DFT results

When PbCoSc2 (P4/mmm, No. 123) is calculated with MACE-MPA-0 (machine-learned potential), the shear modulus (Hill average) is 30.78 GPa, the Young's modulus (Hill average) is 81.08 GPa, the elastic constant C11 is 147.5 GPa, the elastic constant C12 is 26.97 GPa, the elastic constant C13 is 53.62 GPa and the elastic constant C33 is 103.2 GPa.
When Al5ScAs5Se (P1, No. 1) is calculated with r2SCAN, the computed band gap is 0.00 eV.
When MgBeGe2P4 (I-4) is calculated with PBEsol0 (remark: doubtful: the k-points may have missed a band edge, or a crossing of bands), the computed band gap is 2.52 eV.
We ran LDA on Ga3InNAs3 (P3m1, No. 156) (remark: doubtful: it includes the strain energy of another functional's geometry) and found that its energy of formation is -0.12 eV/atom.
When AgInSe2 (I-42d) is measured, the band gap is 1.24 eV (chalcopyrite). We ran B1WC on tetragonal silver indium selenide and found that its computed smallest direct gap is 0.853 eV and its median energy of the optical transitions is 4.974 eV.
When Ga4Y (P21/m, No. 11) is calculated with v2-sregTM, the density of states within about 0.2 eV of the Fermi level is 0.254 states/eV per atom.
We ran HSE06 on PtCu5 (P2/m) and found that its volume is 12.6 Å³/atom.
We ran r2SCAN on Ga2In2Te3S (Cmcm, No. 63) and found that its volume is 29.3 Å³/atom.
We ran PBEsol+DMFT on TiNi2Al (P4/mmm) and found that its largest lasting moment of a d shell in the paramagnet is 0.148 μB, its largest instantaneous moment of a d shell is 1.613 μB and its mass enhancement of the quasiparticles is 1.265.
When Cr3S4 (R-3, No. 148) (at a pressure of 2 GPa) is calculated with r2SCAN, the density of states within about 0.4 eV of the Fermi level is 0.618 states/eV per atom.
We ran r2SCAN+rVV10 on Si2CN4 (Aea2, No. 41) and found that its computed smallest direct gap is 4.934 eV.
Experiment gives C (cubic, Fd-3m) a bulk modulus of 442 GPa (298 K). We ran GFN1-xTB (tight binding) on lonsdaleite (C) (P63/mmc) and found that its bulk modulus is 529 GPa.
We ran rVV10 on C10H34N4Li2O22P4 (P-1, No. 2) (remark: doubtful: the cell isn't fully relaxed) and found that its energy of formation is -0.98 eV/atom.
We ran PBEsol on BiPd6Ca (Amm2, No. 38) and found that its volume is 16.6 Å³/atom.
When Ag3Fe (Pm-3m, No. 221) is calculated with PBEsol (remark: not the ground state), the density of states within about 0.2 eV of the Fermi level is 1.650 states/eV per atom, the mean Fermi velocity is 1.946 10⁵ m/s, the spin polarisation near the Fermi level is -80.36 %, the shear modulus (Hill average) is 17.37 GPa, the Young's modulus (Hill average) is 49.75 GPa and the elastic constant C11 is 136.7 GPa.
When Pb2BaTe3 (P-3m1, No. 164) ((0001) in-plane biaxial strain of +1%) is calculated with MACE-MPA-0 (machine-learned potential), the volume is 38.7 Å³/atom.